Within HSE, the (Vac_P–Zn_Ga) defect complex in gallium monophosphide (GaP) (lowest-energy configuration for each charge state) (remark: not checked against measurements) is found to have an Ω_rel for q = +2 with E_F at the valence-band maximum of 18.2 Å^3, a defect relaxation volume in charge state +2 at E_F = E_CBM of 11.8 Å^3, a strain derivative of the defect formation energy, dE_f/dε, for biaxial tension in the (001) plane, q = +2, E_F at the VBM of -114 meV/%, a strain derivative of the defect formation energy for uniaxial stress along [110] (tensile strain positive), charge state +2, E_F at the VBM, minimum over defect orientations of -66 meV/% and a formation energy change per unit tensile strain under [110] uniaxial stress, highest value over orientations, q = +2, E_F at the valence band maximum of -45 meV/%.

The (Si_Ga–Fe_Ga) defect complex in monoclinic gallium sesquioxide (lowest-energy configuration for each charge state) was studied in DD-r2SCAN (remark: not checked against measurements), where its Ω_rel for q = +1 with E_F at the valence-band maximum equals -2.5 Å^3 and its defect relaxation volume in charge state +1 at E_F = E_CBM equals 4.7 Å^3.

P migration by the interstitial mechanism in TiSi2 (Cmcm) (at rest P takes a site of Si and pushes that atom out, at the highest saddle for diffusion along [001], P next to 4 Si and 4 Ti, host Si displaced off the lattice sites) was studied in r²SCAN (remark: rough, from a coarse k-mesh), where its trace of the relaxation volume tensor equals 19.4 Å^3.

The (Sr_Zr–Nb_Zr) defect complex in m-zirconium(IV) oxide (lowest-energy configuration for each charge state) was studied in r²SCAN (remark: not checked against measurements), where its Ω_rel for q = -1 with E_F at the valence-band maximum equals 9.5 Å^3, its defect relaxation volume in charge state -1 at E_F = E_CBM equals 9.4 Å^3, its strain derivative of the defect formation energy, dE_f/dε, for biaxial tension in the (001) plane, q = -1, E_F at the VBM equals -177 meV/% and its ∂E_form/∂ε for [100] uniaxial loading with free lateral relaxation, tensile strain positive, charge -1, Fermi energy at the VBM equals -83 meV/%.

The (Nᵢ–Nb_Hf) defect complex in monoclinic hafnium(IV) oxide (P2₁/c) (lowest-energy configuration for each charge state) was studied in HSE (remark: not checked against measurements), where its defect relaxation volume for q = 0 equals 3.3 Å^3, its slope of the defect formation energy versus biaxial strain in the (001) plane (tensile positive) for charge state 0 equals 77 meV/% and its strain derivative of the defect formation energy under uniaxial tension along [100], charge state 0 equals -13 meV/%.

The Cl–vacancy complex in hafnium metal (Hf) (P6₃/mmc) (nearest neighbors of Cl: 5 Hf) was studied in r²SCAN (remark: rough, from a coarse k-mesh), where its trace of the relaxation volume tensor equals 5.6 Å^3.

N on O's site next to Y on Al's site in α-Al2O3 (R-3c) (in its lowest form at each charge) was studied in DD-r2SCAN (remark: not checked against measurements), where its Ω_rel for q = +1 with E_F at the valence-band maximum equals 15.3 Å^3, its defect relaxation volume in charge state +1 at E_F = E_CBM equals 23.3 Å^3, its strain derivative of the defect formation energy, dE_f/dε, for biaxial tension in the (001) plane, q = +1, E_F at the VBM equals -348 meV/%, its strain derivative of the defect formation energy for uniaxial stress along [100] (tensile strain positive), charge state +1, E_F at the VBM, minimum over defect orientations equals -196 meV/% and its formation energy change per unit tensile strain under [100] uniaxial stress, highest value over orientations, q = +1, E_F at the valence band maximum equals -83 meV/%.

Within DD-r2SCAN, the (Vac_Si–Ti_Hf) defect complex in zircon-type hafnium(IV) silicate (lowest-energy configuration for each charge state) (remark: not checked against measurements) is found to have an Ω_rel for q = -1 with E_F at the valence-band maximum of 1.7 Å^3 and a defect relaxation volume in charge state -1 at E_F = E_CBM of -2.2 Å^3.